We ran r2SCAN on the neutral oxygen vacancy in Ba3Sn2O7 [I4/mmm] and found that its total magnetic moment change ΔM upon vacancy formation is 0.00 μ_B.
We ran r2SCAN on the neutral sulfur vacancy in Rb2Pd3S4 [Fmmm] and found that its total magnetic moment change ΔM upon vacancy formation is 0.00 μ_B.
When the neutral titanium vacancy in Ti7AgGa2 [P4/mmm] is calculated with PBEsol, the total magnetic moment change ΔM upon vacancy formation is 0.00 μ_B.
We ran r2SCAN on the neutral oxygen vacancy in KAg3O4 [Pm-3n] and found that its total magnetic moment change ΔM upon vacancy formation is 0.00 μ_B.
When a neutral Se vacancy in YSc3Se6 [R3] is calculated with r2SCAN+rVV10, the total magnetic moment change ΔM upon vacancy formation is 0.00 μ_B.
We ran r2SCAN+rVV10 on the neutral indium vacancy in HgCd3In8Se16 [P-42m] and found that its total magnetic moment change ΔM upon vacancy formation is 1 μ_B.
We ran r2SCAN+U on the neutral oxygen vacancy in NiSc2TiO6 [R3] and found that its total magnetic moment change ΔM upon vacancy formation is -2 μ_B.
When the neutral arsenic vacancy in RuAsSe [P21/c] is calculated with r2SCAN+rVV10, the total magnetic moment change ΔM upon vacancy formation is 0.00 μ_B.
We ran r2SCAN on a neutral O vacancy in Na9Li3BiNb3O16 [R3m] and found that its total magnetic moment change ΔM upon vacancy formation is 0.00 μ_B.
When the neutral oxygen vacancy in Sr3La2Co4FeO15 [R3m] is calculated with r2SCAN, the total magnetic moment change ΔM upon vacancy formation is 0.10 μ_B.
When the neutral zirconium vacancy in Zr8Rh7Bi8 [F-43m] is calculated with r2SCAN, the total magnetic moment change ΔM upon vacancy formation is 0.00 μ_B.
When a neutral O vacancy in Cu3Ti3O8 [P4332] is calculated with r2SCAN, the total magnetic moment change ΔM upon vacancy formation is 0.00 μ_B.
We ran r2SCAN on the neutral nitrogen vacancy in Al2CmN3 [Cmc21] and found that its total magnetic moment change ΔM upon vacancy formation is 1 μ_B.
We ran r2SCAN+U on the neutral vanadium vacancy in vanadium(II) phosphate [Cmc21] and found that its total magnetic moment change ΔM upon vacancy formation is 2.82 μ_B.
When a neutral O vacancy in Al2Te2O9 [R-3c] is calculated with r2SCAN, the total magnetic moment change ΔM upon vacancy formation is 0.00 μ_B.
We ran r2SCAN on a neutral O vacancy in K2Os2O9 [P-1] and found that its total magnetic moment change ΔM upon vacancy formation is 2 μ_B.
We ran r2SCAN on the neutral carbon vacancy in V4GaSiC2 [P-6m2] and found that its total magnetic moment change ΔM upon vacancy formation is 0.00 μ_B.
We ran r2SCAN on the neutral oxygen vacancy in Ca2PbZrO6 [R3] and found that its total magnetic moment change ΔM upon vacancy formation is 0.00 μ_B.
We ran r2SCAN on a neutral Fe vacancy in Fe2NiPt2Cu [Fdd2] and found that its total magnetic moment change ΔM upon vacancy formation is -3.02 μ_B.
We ran r2SCAN on a neutral In vacancy in InTi4N5 [P-31m] and found that its total magnetic moment change ΔM upon vacancy formation is 0.00 μ_B.
When the neutral oxygen vacancy in scheelite-type barium molybdate is calculated with r2SCAN, the total magnetic moment change ΔM upon vacancy formation is 0.00 μ_B.
When the neutral oxygen vacancy in Ag5Ga6O12 [P-3m1] is calculated with r2SCAN, the total magnetic moment change ΔM upon vacancy formation is 0.00 μ_B.
We ran r2SCAN on the neutral oxygen vacancy in MgIr2O6 [P321] and found that its total magnetic moment change ΔM upon vacancy formation is 2.52 μ_B.
When the neutral nitrogen vacancy in BeTiN2 [Pnma] is calculated with r2SCAN, the total magnetic moment change ΔM upon vacancy formation is 0.79 μ_B.